{"compound": "Ba2Sc8Ir5Pd3", "space_group": "#139", "system": "(001) slab", "method": "GGA-PBEsol", "WF [eV]": 2.4}
{"compound": "V5B6", "space_group": "#141", "system": "(116) slab", "method": "r²SCAN", "WF [eV]": 4.7}
{"compound": "Zn12As7Te2", "space_group": "C2/m", "system": "(112) surface", "method": "r²SCAN", "WF [eV]": 5.1}
{"compound": "CoZn3", "space_group": "#194", "system": "(11-20) slab", "method": "r²SCAN+rVV10", "WF [eV]": 4.4}
{"compound": "W3IrB3", "space_group": "#63", "system": "(114) slab", "method": "r²SCAN", "WF [eV]": 5.0}
{"compound": "Ta3MoNi2", "space_group": "Fmm2", "system": "(110) surface, no spin", "method": "r²SCAN", "WF [eV]": 4.4}
{"compound": "Cr2Si", "space_group": "I4/mcm", "system": "(111) surface", "method": "r²SCAN", "WF [eV]": 4.3}
{"compound": "Er5Pd2Cu2", "space_group": "#139", "system": "(110) slab", "method": "r²SCAN", "WF [eV]": 3.2}
{"compound": "ScTaMnCo3", "space_group": "#160", "system": "(11-20) slab", "method": "r²SCAN", "WF [eV]": 4.0}
{"compound": "HoNi2B2", "space_group": "#15", "system": "(11-1) slab, spin-unpolarized", "method": "r²SCAN", "WF [eV]": 2.8}
{"compound": "Y2RuIr", "space_group": "#123", "system": "(110) slab", "method": "r²SCAN", "WF [eV]": 3.7}
{"compound": "WNiB", "space_group": "#12", "system": "(31-1) slab, spin-unpolarized", "method": "r²SCAN", "WF [eV]": 5.1}
{"compound": "CuCo5Au6O12", "space_group": "P-31m", "system": "(10-10) surface", "method": "r²SCAN+U", "WF [eV]": 5.4}
{"compound": "Hf3Sn2C2", "space_group": "R-3m", "system": "(0001) surface", "method": "r²SCAN", "WF [eV]": 5.1}
{"compound": "AlZr4N3", "space_group": "P63/mmc", "system": "(10-10) surface", "method": "r²SCAN", "WF [eV]": 3.1}
{"compound": "Zn2ScTe4", "space_group": "#12", "system": "(001) slab", "method": "r²SCAN+rVV10", "WF [eV]": 6.2}
{"compound": "Fe2Pd7", "space_group": "#12", "system": "(310) slab", "method": "r²SCAN", "WF [eV]": 4.9}
{"compound": "HfTiSi4", "space_group": "#38", "system": "(110) slab", "method": "r²SCAN", "WF [eV]": 4.2}
{"compound": "Nb2N3", "space_group": "#70", "system": "(100) slab", "method": "r²SCAN", "WF [eV]": 3.8}
{"compound": "Nb5Ge3B", "space_group": "#193", "system": "(11-20) slab", "method": "r²SCAN", "WF [eV]": 4.5}
{"compound": "TiB", "space_group": "#62", "system": "(301) slab", "method": "r²SCAN", "WF [eV]": 4.1}
{"compound": "V3Ru", "space_group": "#225", "system": "(110) slab", "method": "r²SCAN", "WF [eV]": 4.7}
{"compound": "Hf3Pt3GaSn2", "space_group": "#44", "system": "(100) slab", "method": "r²SCAN", "WF [eV]": 4.2}
{"compound": "Cu3Zn2Al3", "space_group": "R-3m", "system": "(10-17) surface", "method": "r²SCAN", "WF [eV]": 4.3}
{"compound": "Re2Al", "space_group": "#139", "system": "(001) slab", "method": "r²SCAN", "WF [eV]": 4.2}
{"compound": "MnSi", "space_group": "#62", "system": "(011) slab", "method": "r²SCAN", "WF [eV]": 4.5}
{"compound": "Nb6O", "space_group": "C2/m", "system": "(111) surface", "method": "GGA-PBEsol", "WF [eV]": 3.6}
{"compound": "BaLa2O2N", "space_group": "#164", "system": "(01-11) slab", "method": "r²SCAN+rVV10", "WF [eV]": 2.5}
{"compound": "BaFeO3", "space_group": "#139", "system": "(100) slab", "method": "r²SCAN", "WF [eV]": 5.4}
{"compound": "Sc5O2N3", "space_group": "#12", "system": "(301) slab", "method": "r²SCAN", "WF [eV]": 1.4}
{"compound": "CaTaN2", "space_group": "#166", "system": "(10-14) slab", "method": "r²SCAN+rVV10", "WF [eV]": 1.9}
{"compound": "NbNiB", "space_group": "Cmcm", "system": "(170) surface, no spin", "method": "r²SCAN", "WF [eV]": 4.5}